DFT results

hexagonal MgV4GaC2 (11-20) (P-6m2) (slab thickness = 7.3 Å) was studied in r²SCAN+D3(BJ)-ATM, where its vacuum work function equals 3.63 eV.
Within r2SCAN, orthorhombic Pd2PtGe2 (100) (Cmc21) (slab thickness = 3.8 Å) is found to have a vacuum work function of 4.78 eV.
A (001) slab of ScVSb (~13 Å thick, indexed on the ordered crystal's axes) was studied in AM05, where its vacuum work function equals 3.35 eV.
A (010) slab of Nb3Ru (film thickness ~9 Å, {110}-oriented with respect to the parent cubic axes, V in place of the outermost Nb) was studied in r2SCAN, where its vacuum work function equals 4.32 eV.
Within HSE06, a (100) slab of La2Ru2Ga2C (ca. 13 Å thick, in the ordered crystal's own setting, outermost Ga sites occupied by Si) is found to have a vacuum work function of 3.66 eV.
Within r2SCAN, the (001) surface of gamma-LiFeO2 (I41/amd) (6.1 Å film) is found to have a vacuum work function of 4.50 eV.
Within HISS, trigonal FeCoNi2 (10-10) (P-3m1) (slab thickness = 4.3 Å) (remark: doubtful) is found to have a vacuum work function of 4.47 eV.
orthorhombic ScPdGa (001) (Pnma) (slab thickness = 15.0 Å) was studied in PBEsol, where its vacuum work function equals 4.55 eV.
Within HISS, orthorhombic Pd5Sn2 (110) (Ibam) (slab thickness = 11.5 Å) is found to have a vacuum work function of 4.70 eV.
Within optB88-vdW, rhombohedral YHfN2 (11-20) (R-3m) (slab thickness = 9.8 Å) is found to have a vacuum work function of 2.98 eV.
orthorhombic HfV2P (100) (Cmcm) (slab thickness = 8.3 Å) was studied in r²SCAN+SOC, where its vacuum work function equals 3.55 eV.
Within r2SCAN, monoclinic Ta3NbV (010) (C2/m) (slab thickness = 9.1 Å) is found to have a vacuum work function of 4.76 eV.
A (010) slab of TiCoNi2Al2 (~12 Å thick, indexed on the ordered crystal's axes) was studied in LDA, where its vacuum work function equals 5.03 eV.
Within optB88-vdW, rhombohedral LaIrAs2 (11-20) (R-3m) (slab thickness = 6.1 Å) is found to have a vacuum work function of 3.80 eV.
Within optB88-vdW, a 2D sheet of tetragonal Ni5AsTe2 (I4/mmm) (1 monolayer) is found to have a vacuum work function of 4.24 eV.
tetragonal TaPd2Cu (110) (P4/mmm) (slab thickness = 8.0 Å) was studied in HSE06, where its vacuum work function equals 4.41 eV.
Within r²SCAN+SOC, the (10-10) surface of Mg2Ir3Sb (P-3m1) (11.5 Å film) is found to have a vacuum work function of 4.12 eV.
tetragonal Y3Ru2Zn (110) (P4/mmm) (slab thickness = 4.8 Å) was studied in LDA, where its vacuum work function equals 2.72 eV.
cubic MgNbCo2 (110) (Fm-3m) (slab thickness = 4.2 Å) was studied in HISS (remark: doubtful), where its vacuum work function equals 4.35 eV.
Within r²SCAN+SOC, cubic ordered Mg0.5Zn0.5Ag (110) (Fm-3m) (slab thickness = 11.3 Å) is found to have a vacuum work function of 4.31 eV.
Within r2SCAN, trigonal Sr2PtIn6 (10-10) (P-3m1) (slab thickness = 17.1 Å) is found to have a vacuum work function of 3.11 eV.
The (10-10) surface of Sc6FeSe2 (P-62m) (19.0 Å film) was studied in HSE06, where its vacuum work function equals 3.03 eV.
orthorhombic TiCo2Al (100) (Imm2) (slab thickness = 6.2 Å) was studied in PBEsol, where its vacuum work function equals 4.23 eV.
Within PBEsol, orthorhombic Ni8ZnSi2 (001) (Immm) (slab thickness = 15.8 Å) is found to have a vacuum work function of 5.06 eV.